Computed values

r2SCAN+SOC gives Au2Zn3Sn2 in P63/mmc a DOS within ~0.4 eV of EF of 0.310 states/eV per atom.
HSE predicts that Sr2AuAg3Al4 in P-4m2 has a DOS within ~0.4 eV of EF of 0.407 states/eV per atom.
HSE predicts that a neutral Se vacancy (next to 6 Ca) in Ca4LaSe5 in I4/mmm (30-atom cell) has a DOS within ~0.4 eV of EF of 0.162 states/eV per atom.
GGA-PBEsol predicts that LaYGa2 in P4/mmm has a DOS within ~0.4 eV of EF of 0.562 states/eV per atom.
optB88-vdW predicts that V4CrMn3 in P4/mmm (remark: doubtful: the average over energy may be far from the value at the Fermi level itself, and can even change the other way) has a DOS within ~0.4 eV of EF of 0.610 states/eV per atom.
vdW-DF3-opt2 gives Au substituting for Sn in Ni3Sn in P63/mmc (1 in 6) a DOS within ~0.4 eV of EF of 1.193 states/eV per atom.
r²SCAN gives Mg3Y3Cu2Ga in P31m a DOS within ~0.4 eV of EF of 0.668 states/eV per atom.
HSE predicts that gallium substituting for indium (11-fold site) in Au7In6Sn2 in R3 (1 in 12) has a DOS within ~0.4 eV of EF of 0.317 states/eV per atom.
r2SCAN+SOC gives a neutral missing tungsten atom (4-fold site) in W3RhB3 in Cmcm (42-atom cell) a DOS within ~0.4 eV of EF of 0.383 states/eV per atom.
WC predicts that kotulskite (PdTe) has a DOS within ~0.4 eV of EF of 0.502 states/eV per atom.
r²SCAN gives a neutral missing silver atom in Mg8YAg4 in C2/m (26-atom cell) a DOS within ~0.4 eV of EF of 0.499 states/eV per atom.
HSE gives aluminum substituting for gallium in Hf4FeGa in P4/mcc (1 in 4) a DOS within ~0.4 eV of EF of 0.637 states/eV per atom.